DFT results

Ni-site Nb in amorphous Ni₅₅W₄₅, mean over sites; PBEsol on r²SCAN geometries (remark: not checked against measurements; a learned potential made the glass; only 1 site gave a value; sites were chosen for an easy hop of the host's atom); hopping barrier to a neighbouring vacant Ni site 0.05 eV
cubic BAs in F-43m, Mo on B's site, charge -1; r²SCAN + T-matrix (remark: not checked against measurements); lowest resonance frequency of phonon scattering from scattering phase shifts, sharp and broad resonances alike 3.2 THz
formation of GeH₂(GeH₃)(ONH₂) and H₂ from NH₂OH and GeH₃(GeH₃) in aqueous solution, undissociated molecules at 1 mol/L in pure water, no explicit solvent; ωB97M-V/SMD//B3LYP-D4 (remark: checked against only a few measurements); Gibbs free energy of reaction at 25 °C 10.4 kJ/mol; electronic reaction energy ΔE 12.7 kJ/mol
H₂* dissociation to 2 H* on Cp/Ir(211) at 2.2 Cp/nm², 1.82 nm² cell; r²SCAN+rVV10//rev-vdW-DF2 (remark: not checked against measurements; it may split as it lands); reaction energy relative to isolated adsorbed species, without coadsorbate interactions -1.25 eV
Ni(111) with 1.2 Br/nm² on the terrace, etch step *Ni + *Br → NiBr(g) (the Ni is an adatom, and takes Br from the terrace), 0.83 nm² cell; r²SCAN+rVV10; q_Bader(Br, reacting atom) at the TS -0.46 e
La₂Si₂O₇ (amorphous), reaction La-O + HCl → La-Cl + H-O of one molecule with one La-O bond, at one 2.41 Å bond picked for a low transition state, with the attacked La bonded to 7 O, and the leaving O to 1 Si and 2 La at angles of 97° and 121° to the bond; r²SCAN on r²SCAN+rVV10 geometries (remark: the same calculation in r2SCAN+rVV10 missed its lab check on reaction energies; a learned potential made the glass; other bonds change too; the search is unsure in glasses with a metal; the molecule falls apart with no barrier; the attacked bond doesn't fully break); energy change on reaction, starting from the free gas and the gas-free glass (negative when favoured) -1.10 eV
amorphous InGaO_x (In/Ga = 1/2), Ga atom (neighbours O at 1.82, 1.83, 1.84 and 1.97 Å; nearest metal Ga at 3.07 Å; 2.31 Å from the defect) at interstitial H (charge +1; as a hydroxyl; nearest metals Ga at 2.3 Å, In at 2.6 Å, In at 2.6 Å, Ga at 2.7 Å and Ga at 2.7 Å); HSE06 on r²SCAN geometries (remark: such values missed their lab check; a learned potential made the glass); gallium-71 quadrupolar coupling C_Q 26.1 MHz; η (EFG) 0.45
GaN(0001) covered with ¾ Cl per top-layer Ga, one impact of a neutral 15 eV Ar atom, incident along the normal, aimed at a point 0.1 Å from the middle of the widest gap between the top atoms, on a line that passes 0.89 Å from Ga 0.1 Å below the top and 0.96 Å from N 0.7 Å below the top, slab at 0 K, depths below the host's highest atom, negative above it; r²SCAN molecular dynamics (remark: one trajectory, not a mean); kinetic energy carried by the projectile 53.5 fs into the trajectory 2.87 eV; kinetic energy carried by the projectile 59.1 fs into the trajectory 1.88 eV; kinetic energy carried by the projectile 101.2 fs into the trajectory 1.86 eV; kinetic energy carried by the projectile 143.3 fs into the trajectory 2.21 eV; kinetic energy carried by the projectile 162.9 fs into the trajectory 2.36 eV; kinetic energy carried by the projectile 202.2 fs into the trajectory 2.48 eV
Ti₂AlC in P6₃/mmc, no. 194, tungsten diffusing interstitially; r²SCAN (remark: not checked against measurements; a lower, disordered structure isn't counted); ΔE (true interstitial − most stable form, on a host atom's site) 0.01 eV
a-Ga₂O₃, O atom (bonded to 3 Ga; 2.63 Å from the defect) at an O vacancy (charge +2; the missing O was bonded to 3 Ga; nearest metals Ga at 2.0 Å, Ga at 2.2 Å, Ga at 2.6 Å, Ga at 3.1 Å and Ga at 3.4 Å); LAK on r²SCAN geometries (remark: such values missed their lab check; a learned potential made the glass); electric quadrupole coupling constant C_Q of the O-17 nucleus 5.87 MHz
amorphous GaZnO_x (Ga/Zn = 1/1), O atom (bonded to 2 Ga and 1 Zn at 1.84 to 1.92 Å), defect-free, quenched sample 8; LAK on r²SCAN geometries (remark: such values missed their lab check; a learned potential made the glass); electric quadrupole coupling constant C_Q of the O-17 nucleus 5.30 MHz
B2H6 adsorbed on bare β-Si3N4(0001), coverage 0.67 per nm², intact; ωB97M-V//r²SCAN+rVV10 (remark: not checked against measurements; the surface is metastable, as it has a lower form; at best metastable, as a reacted form is lower in r2SCAN+rVV10); adsorption energy E_ads (negative = exothermic) -0.79 eV
pristine Ge(100) in the p(2×2) asymmetric-dimer structure, gain peak (mostly the N-C stretch of CH3 bonded to N) in the infrared difference spectrum (after less before, reacting groups only, field normal to the surface, 20 cm-1 line width) of the step Hf(NEtMe)4 → Hf(NEtMe)3* + NEtMe*, 1.3 nm² cell; r²SCAN+rVV10 (remark: the product may have lower forms); wave number (harmonic) 999 cm-1
amorphous In-Ga-Zn oxide (In:Ga:Zn = 2:3:1), O atom (bonded to 3 In and 1 Ga; 3.80 Å from the defect) at interstitial H (charge -1; as H on metal; nearest metals In at 1.8 Å, Ga at 1.9 Å, In at 2.5 Å, Zn at 2.6 Å and In at 3.2 Å); r²SCAN (remark: such values missed their lab check; a learned potential made the glass; usually not the lowest form at this charge); electric quadrupole coupling constant C_Q of the O-17 nucleus 2.60 MHz; η (EFG) 0.89
Ru-site Pd in amorphous Ru₃₇Ta₃₇N₂₆, mean over sites; r²SCAN (remark: not checked against measurements; a learned potential made the glass; only 2 sites gave a value; sites were chosen for an easy hop of the host's atom); binding energy with an adjacent ruthenium vacancy, positive when binding is favorable 0.07 eV
cubic Y₂O₃ in Ia3̄, no. 206, copper substituting for yttrium (Cu(Y)), on the Y site with 6 O neighbours at a mean 2.28 Å, net spin 2 μB at charge +2 and 1 μB at charge +1; HSE (remark: the same atoms are lower as another defect); offset ΔQ of the potential energy curve minima for charge states +2 and +1 2.55 amu^½ Å; largest shift in atomic position between the relaxed +2 and +1 charge states 0.16 Å